DFT results

[r²SCAN+rVV10] InSnI3 (Pnma): ρ = 5.19 g/cm³, energy above the lowest-energy combination of other phases = 20 meV/atom, crystal binding energy relative to isolated atoms = 2.60 eV per atom
[PBEsol] Cr3CoBe3B2 (P-62m), (10-12) surface: surface energy σ = 3.43 J/m²